## amorphous SiO₂ with a surface OH concentration of 4.1 × 10¹⁴ cm⁻², etch step (*O)3Si(OH) + H2O(g) + H2O(g) → (*O)2Si(OH)2 + *OH + H2O(g) (H2O breaking the Si-O back bond, with a second H2O as the proton's relay), at a site where one Si atom starts bonded to O at 1.59, O at 1.61, O at 1.64, O at 1.65 Å, 1.45 nm² cell
ωB97M-V//r2SCAN+rVV10 results
remark: not checked against measurements; one patch of a glass that a learned potential made; one site of one small amorphous model; the surface is metastable, as it has a lower form
total adsorption energy of both molecules before reaction, negative if bound: -1.27 eV
ΔE (separated reactants → separated products): -0.97 eV
E_rxn at the best site found, isolated reactants to isolated products: -1.23 eV
E(adsorbed products) − E(separated reactants): -1.65 eV

## dimer-reconstructed Si(100)-(2×1) surface with each dimer atom capped by one H, etch step (*Ge)(*Si)(*SiH)SiF + HF(g) + H2O(g) → (*Ge)(*Si)SiF2 + *SiH2 + H2O(g) (HF breaking the Si-Si dimer bond, with H2O as the proton's relay; Ge in place of one of the site's Si neighbours), 1.18 nm² cell
r2SCAN+rVV10 results
remark: not checked against measurements
total adsorption energy of both molecules before reaction, negative if bound: -0.83 eV
ΔE (separated reactants → separated products): -1.59 eV
E(adsorbed products) − E(separated reactants): -1.82 eV
desorption energy (E_des) of the gas-phase product: 0.23 eV